Calculated properties

free-standing Hf0.5Zr0.5O2 slab (parent phase: polar orthorhombic Pca21, orientation: (101), cation layers: 12), polar axis c, Hf and Zr in alternate planes, 1×2 cell, with 1 × (O²⁻ added on the positive face and O²⁻ taken off on the negative face) per 74 Å² cell / r2SCAN+rVV10 (remark: not checked against measurements) / cation interlayer relaxation Δd_1,2 vs. bulk (counted from the P+ surface): -19.6 % / cation interlayer relaxation Δd_2,3 vs. bulk (counted from the P+ surface): 8.8 % / cation interlayer relaxation Δd_3,4 vs. bulk (counted from the P+ surface): -1.2 % / cation interlayer relaxation Δd_4,5 vs. bulk (counted from the P+ surface): -0.4 % / cation interlayer relaxation Δd_5,6 vs. bulk (counted from the P+ surface): -0.2 % / cation interlayer relaxation Δd_6,7 vs. bulk (counted from the P+ surface): 0.0 %
freestanding (011)-oriented monoclinic HfO2 (P21/c) thin film with a thickness of 8 cation layers, with 1 H2O taken up on each face per 37 Å² cell / r2SCAN+rVV10 (remark: not checked against measurements) / percent change in the distance between cation planes 1 and 2 with respect to the bulk (counting inward from each surface and averaging the two): -8.1 % / percent change in the distance between cation planes 2 and 3 with respect to the bulk (counting inward from each surface and averaging the two): 2.8 % / percent change in the distance between cation planes 3 and 4 with respect to the bulk (counting inward from each surface and averaging the two): -1.4 % / percent change in the distance between cation planes 4 and 5 with respect to the bulk (counting inward from each surface and averaging the two): 0.9 %
free-standing (111) slab of nonpolar orthorhombic (Pbcn) ZrO2 with 5 cation layers, indexed on a 5.0 × 5.6 × 5.2 Å cell, bare / r2SCAN+rVV10 (remark: this method missed its lab check; the Pbcn crystal isn't quite a minimum; it may have no barrier to the lower form; only metastable) / percent change in the distance between cation planes 1 and 2 with respect to the bulk (counting inward from each surface and averaging the two): 0.3 % / percent change in the distance between cation planes 2 and 3 with respect to the bulk (counting inward from each surface and averaging the two): 0.5 %